Task: estimate the mBEEF result for tetragonal WTi$_{2}$ in I4/mmm.
Answer: density of states within about 0.4 eV of the Fermi level 1.497 states/eV per atom

Q: What does EAM (force field) give for tetragonal Pd$_{8}$Ta in I4/mmm (remark: without LO-TO splitting)?
A: The highest zone-center phonon is 182 cm-1.